Calculated properties

Compound; Symmetry; System; Method; Remark; Mean outward shift of the defect site's first shell of neighbours [Å]; Largest shift of a host atom [Å]
FeCo2NiB4; Amm2, no. 38; neutral vacancy on the B sublattice (V_B) (next to 2 B, 4 Co and 3 Ni), 24 atoms/cell; DFT-r2SCAN; doubtful; 0.000; 0.037
MgZn4O5; Cm, no. 8; neutral antisite Mg on the Zn sublattice (Mg_Zn) (site 1 of 4), 30 atoms/cell; DFT-PBE; -; -0.020; 0.025
Fe7Co6Ni; P2/m; neutral Co-on-Fe antisite (site 2 of 4), 28-atom cell; DFT-PBE; -; 0.033; 0.129
Mg3ZnO4; Cmmm, no. 65; neutral vacancy on the Mg sublattice (V_Mg) (site 2 of 2), 32 atoms/cell; DFT-PBE; -; 0.148; 0.148
cubic perovskite strontium titanium oxide; -; neutral vacancy on the O sublattice (V_O), 40 atoms/cell; DFT-PBEsol; -; 0.070; 0.098
InLiO; P4/mmm, no. 123; neutral vacancy on the Li sublattice (V_Li), 24 atoms/cell; DFT-PBEsol; -; 0.151; 0.151
Bi2Sb2SeTe5; P1, no. 1; neutral antisite Bi on the Sb sublattice (Bi_Sb) (next to 1 Se and 5 Te), 30 atoms/cell; r2SCAN+D3(BJ); -; 0.052; 0.094
HfSi3O8; C2/m, no. 12; neutral antisite Hf on the Si sublattice (Hf_Si) (site 1 of 2), 24 atoms/cell; DFT-PBEsol; -; 0.172; 0.431
TiNbCN; R3m, no. 160; neutral vacancy on the N sublattice (V_N), 28 atoms/cell; DFT-PBEsol; -; 0.070; 0.093
Au2InSn2Sb; P-4m2, no. 115; neutral vacancy on the Sb sublattice (V_Sb), 24 atoms/cell; DFT-PBEsol; -; 0.022; 0.192
HfTaNbC3; Imm2, no. 44; neutral vacancy on the Hf sublattice (V_Hf), 30 atoms/cell; DFT-r2SCAN; -; 0.046; 0.127
Ag2In2AsBr; Pmn21, no. 31; neutral vacancy on the In sublattice (V_In) (next to 2 Ag and 2 As), 24 atoms/cell; DFT-PBEsol; -; -0.100; 0.398
NbSnS2; P63/mmc, no. 194; neutral vacancy on the Sn sublattice (V_Sn), 32 atoms/cell; DFT-PBE; -; -0.031; 0.032
TiSnS2Te2; P3m1; neutral Te-on-S antisite (next to 3 Sn), 24-atom cell; r2SCAN+D3(BJ); -; 0.071; 0.091
Zn2SeTe; P-4m2, no. 115; neutral vacancy on the Te sublattice (V_Te), 32 atoms/cell; DFT-PBEsol; -; -0.154; 0.826
SiGeO4; P-4m2, no. 115; neutral vacancy on the O sublattice (V_O) (next to 2 Ge), 24 atoms/cell; rev-vdW-DF2; -; -0.167; 0.171